crystal  symmetry  method  result
YAgAl2 intermetallic  Cmcm  r2SCAN  reflectance at 450 nm 54 %; reflectance at 550 nm 57 %; reflectance at 633 nm 57 %; reflectance at 650 nm 57 %
Pu3O5N  C2/c  r2SCAN+U  site-resolved magnetic moment (N) -0.47 μB